PBEsol predicts that Pd2 Sb1 Ti1 (P4/mmm, #123) has a room-temperature resistivity of 27.4 uOhm cm. r²SCAN gives LaScS2 (R3m) a room-temperature resistivity of 32.0 uOhm cm. r²SCAN gives Ir1 Ni1 V6 (Pm3̄, #200) a room-temperature resistivity of 66.1 uOhm cm. r²SCAN gives Al1 Zr1 (P4/nmm, #129) a room-temperature resistivity of 31.8 uOhm cm. In experiments on Al1 Zr1 (Cmcm), the resistivity is 105 μΩ cm (293 K). PBEsol predicts that Pd1 Ta2 (Fmmm, #69) has a room-temperature resistivity of 17.6 uOhm cm. r²SCAN predicts that Cu2Al (Cmcm) has a room-temperature resistivity of 4.7 uOhm cm. PBEsol gives Ga1 O1 Sc3 (Pmmm, #47) a room-temperature resistivity of 30.3 uOhm cm. PBEsol gives Ru1 Ta1 W2 (C2/m, #12) a room-temperature resistivity of 16.8 uOhm cm. PBEsol gives Al3 Cu1 Sc2 (Cm, #8) (in the unit cell of Y₂CuAl₃) a room-temperature resistivity of 53.2 uOhm cm. r²SCAN gives Al2 La2 S1 (R3̄m, #166) (in the unit cell of La₂Al₂Se) a room-temperature resistivity of 65.5 uOhm cm. r²SCAN gives Cd1 P1 Pd5 (P4/mmm, #123) a room-temperature resistivity of 10.3 uOhm cm. r²SCAN predicts that Ge1 Mo7 (Pm3̄, #200) has a room-temperature resistivity of 49.4 uOhm cm. PBEsol predicts that Pt1 W4 (R3̄m, #166) (in the unit cell of V₄Pt) has a room-temperature resistivity of 21.0 uOhm cm. PBEsol predicts that Ni1 Sn1 Zr4 (I422, #97) (in the unit cell of Zr₄NiGe) has a room-temperature resistivity of 97.7 uOhm cm. PBEsol predicts that elemental rhodium (P6₃/mmc, #194) has a room-temperature resistivity of 7.2 uOhm cm. Measurements on Rh (Fm-3m) find a resistivity of 4.7 μΩ cm (273 K, electrodeposit). PBEsol predicts that N1 V1 Zr2 (Immm, #71) has a room-temperature resistivity of 46.6 uOhm cm. r²SCAN gives Ca2 Ga1 Pt2 (Immm, #71) (in the unit cell of Ca₂Pt₂Sn) a room-temperature resistivity of 19.4 uOhm cm. r²SCAN predicts that Al7 Ca2 Cd1 (P4mm, #99) has a room-temperature resistivity of 22.1 uOhm cm. r²SCAN predicts that BaMg2AgAl (I4mm) has a room-temperature resistivity of 38.2 uOhm cm. PBEsol gives As1 Cu1 La1 (P6̄m2, #187) a room-temperature resistivity of 75.7 uOhm cm. r²SCAN gives AuIn2 (P4/mmm) a room-temperature resistivity of 19.7 uOhm cm. As measured, AuIn2 (Fm-3m) has a resistivity of 6.3 μΩ cm (273 K). PBEsol gives Mo1 Ti4 (C2/m, #12) (remark: doubtful) a room-temperature resistivity of 73.6 uOhm cm. When Ti0.8Mo0.2 (alloy, Im-3m) is measured, the resistivity is 118 μΩ cm (298 K). r²SCAN gives Hf1 N1 S1 Ti1 (P3̄m1, #164) a room-temperature resistivity of 30.0 uOhm cm. PBEsol predicts that V1 W1 (Amm2, #38) (in the unit cell of TiW) has a room-temperature resistivity of 15.9 uOhm cm.